First-principles data

Within ωB97X-D3(BJ), gaseous Ru(NH2)⁺ (quintet, cation of: amidoruthenium) is found to have a net Hirshfeld charge on the Ru atom of 0.90 e, a Hirshfeld charge on the NH2 ligand of 0.10 e, a Hirshfeld spin density on Ru of 3.40 and a Hirshfeld spin on NH2 of 0.60. gaseous Ru(allyl)(CO)⁺ (singlet, cation of: (allyl)(carbonyl)ruthenium) was studied in ωB97X-D3(BJ), where its net Hirshfeld charge on the Ru atom equals 0.65 e, its Hirshfeld fragment charge q(allyl) equals 0.26 e and its CO ligand charge (Hirshfeld) equals 0.09 e. gaseous Ru(allyl)Cl(CO)3⁺ (doublet, cation of: (allyl)tricarbonylchlororuthenium) was studied in ωB97X-D3(BJ), where its net Hirshfeld charge on the Ru atom equals 0.40 e, its Hirshfeld fragment charge q(allyl) equals 0.27 e, its net Hirshfeld charge on the Cl atom equals -0.14 e, its min. signed Hirshfeld charge on one CO ligand equals 0.15 e, its highest sum of the C and O Hirshfeld charges within one carbonyl ligand equals 0.16 e and its Hirshfeld spin density on Ru equals 0.55. gaseous Ru(C2Me2)(CO)4⁺ (doublet, cation of: (2-butyne)tetracarbonylruthenium) was studied in ωB97X-D3(BJ), where its net Hirshfeld charge on the Ru atom equals 0.32 e, its Hirshfeld charge on the 2-butyne ligand equals 0.28 e, its min. signed Hirshfeld charge on one CO ligand equals 0.08 e, its highest sum of the C and O Hirshfeld charges within one carbonyl ligand equals 0.12 e, its Hirshfeld spin density on Ru equals 0.64 and its Hirshfeld spin population on the 2-butyne ligand equals 0.09. Within ωB97X-D3(BJ), gaseous Ru(C4H6)(CO)2 (name: (butadiene)dicarbonylruthenium) is found to have a net Hirshfeld charge on the Ru atom of 0.31 e, a Hirshfeld charge on the butadiene ligand of -0.15 e and a Hirshfeld charge q(CO) of each carbonyl ligand of -0.08 e. gaseous RuO (name: ruthenium monoxide) was studied in ωB97X-D3(BJ), where its net Hirshfeld charge on the Ru atom equals 0.38 e, its net Hirshfeld charge on the O atom equals -0.38 e, its Hirshfeld spin density on Ru equals 3.30 and its Hirshfeld spin density on O equals 0.70. Within ωB97X-D3(BJ), gaseous RuO4 (name: ruthenium tetroxide) is found to have a net Hirshfeld charge on the Ru atom of 1.07 e and a Hirshfeld net atomic charge on each oxygen of -0.27 e. Within ωB97X-D3(BJ), gaseous RuF2Cl2⁺ (doublet, cation of: dichlorodifluororuthenium) is found to have a net Hirshfeld charge on the Ru atom of 0.93 e, a Hirshfeld net atomic charge on each fluorine of -0.09 e, a Hirshfeld net atomic charge on each chlorine of 0.13 e, a Hirshfeld spin density on Ru of 0.62, an unpaired spin population on each fluorine from Hirshfeld analysis of 0.07 and an unpaired spin population on each chlorine from Hirshfeld analysis of 0.12. Within ωB97X-D3(BJ), gaseous Ru(EtCp)Me(CO)⁺ (doublet, cation of: carbonyl(ethylcyclopentadienyl)(methyl)ruthenium) is found to have a net Hirshfeld charge on the Ru atom of 0.51 e, a total Hirshfeld charge of the C2H5C5H4 fragment of 0.41 e, a net Hirshfeld charge on the Me ligand of -0.01 e, a CO ligand charge (Hirshfeld) of 0.09 e, a Hirshfeld spin density on Ru of 0.76 and a Hirshfeld spin population on the ethylcyclopentadienyl ligand of 0.12. gaseous Ru(chd)⁻ (doublet, anion of: (1,3-cyclohexadiene)ruthenium) was studied in ωB97X-D3(BJ), where its net Hirshfeld charge on the Ru atom equals -0.31 e, its Hirshfeld charge on the 1,3-cyclohexadiene ligand equals -0.69 e, its Hirshfeld spin density on Ru equals 0.92 and its Hirshfeld spin population on the 1,3-cyclohexadiene ligand equals 0.08. gaseous Ru(CO)3(NMe3) (name: tricarbonyl(trimethylamine)ruthenium) was studied in ωB97X-D3(BJ), where its net Hirshfeld charge on the Ru atom equals 0.14 e, its min. signed Hirshfeld charge on one CO ligand equals -0.14 e, its highest sum of the C and O Hirshfeld charges within one carbonyl ligand equals -0.10 e and its Hirshfeld charge on the trimethylamine ligand equals 0.24 e. Within ωB97X-D3(BJ), gaseous Ru(OH)4 (name: tetrahydroxoruthenium) is found to have a net Hirshfeld charge on the Ru atom of 0.75 e, a min. Hirshfeld charge, single OH ligand of -0.25 e and a most positive Hirshfeld fragment charge of a hydroxo (OH) ligand of -0.16 e.